Calculated properties

atomic O adsorbed on fluorinated wurtzite ZnO(0001), with 5.6 bridging F per nm², θ = 0.92 nm⁻² / r2SCAN+rVV10 (remark: the slab has an unscreened polarization field; a bond of the surface opens) / shortest bond from adsorbate O to surface Zn 1.92 Å / shortest interfacial O–O bond (adsorbate–surface) 1.50 Å